First-principles data

Crystal; Space group; System; Functional; Remark; Result
trigonal GST-147; -; zinc at the antimony position (Zn_Sb) (site 2 of 2), substituted fraction x = 1/12; rev-vdW-DF2; -; "lattice constant a 4.275 Å; lattice constant c 23.75 Å; mean distance from the doped site to its 6 nearest neighbours 3.138 Å; change in volume per atom -0.967 %"
Sn3SeTe2; P-3m1; (10-10) surface, 7.6 Å film; SevenNet-0 (machine-learned potential); -; surface energy 0.22 J/m²
3R-molybdenum diselenide; R3m, rhombohedral; 2D form, 1-layer slab; LDA; -; ionization potential 5.56 eV
Fe3Co2Ni; P4/mmm, tetragonal; neutral nickel-site vacancy (V_Ni), calculated in a cell of 24 atoms; PBEsol; -; "density of states within about 0.4 eV of the Fermi level 0.993 states/eV per atom; spin polarisation near the Fermi level -69.62 %; net spin moment of the cell 48.66 μB; largest spin moment on one atom 2.721 μB"
TaMoS4; P-3m1, trigonal; neutral sulfur-site vacancy (V_S) (site 2 of 4), calculated in a cell of 36 atoms; PBE+D3(BJ); -; "mean outward shift of the defect site's first shell of neighbours 0.174 Å; largest shift of a host atom 0.352 Å"
Cs3Mg3Br5Cl4; P-1; -; PBEsol+D3(BJ); -; volume 27.8 Å³ per atom
Ni12Al2BiSb; Fmm2, orthorhombic; -; SCAN; doubtful: it includes the strain energy of another functional's geometry; formation energy -0.17 eV per atom
lead(II) sulfide; P6_3mc, hexagonal; neutral fluorine interstitial defect (F_i), Pb-rich limit, 36-atom supercell; vdW-DF-C09; doubtful: this method may have relaxed the cell to another structure than the given one; formation energy -2.55 eV
HfWO5; Cc; -; LDA; -; mean electron effective mass 1.21 electron masses
NaBiSn2O6; R3, rhombohedral; -; PBEsol; -; "density 7.213 g/cm³; mean distance to the nearest neighbour 2.117 Å; lattice constant a 5.668 Å; lattice constant c 14.04 Å; mean distance from Sn to its 3 nearest neighbours 2.052 Å"
GeBi2Sb2Te7; P-3m1, trigonal; -; rev-vdW-DF2; -; "lattice constant a 4.348 Å; lattice constant c 23.77 Å"
Cd4Zn2S3Se3; P3m1, trigonal; bromine at the sulfur position (Br_S) (next to 1 Cd and 3 Zn), substituted fraction x = 1/9; r2SCAN; -; "lattice constant a 4.175 Å; lattice constant c 20.52 Å; mean distance from the doped site to its 4 nearest neighbours 2.861 Å; change in volume per atom 2.916 %"
(1 0 0) In6Al surface; C2/m, monoclinic; 5.8 Å thick film; r2SCAN; -; density of states within about 0.2 eV of the Fermi level 0.462 states/eV per atom
Mo4Se5S3; Cm; neutral Se vacancy (site 5 of 5), 24-atom cell, from the pure elements; r²SCAN+D3(BJ); -; formation energy 3.16 eV
CaMgHf2P4; P4/mmm, tetragonal; neutral calcium self-interstitial (Ca_i), calculated in a cell of 32 atoms; PBE; -; density of states within about 0.4 eV of the Fermi level 0.197 states/eV per atom
TaWMo2Se8; Pmm2, orthorhombic; neutral molybdenum self-interstitial (Mo_i), 24-atom cell, chemical potentials of the pure elements; MACE-MPA-0 (machine-learned potential); doubtful: it includes the strain energy of another functional's geometry; formation energy 3.15 eV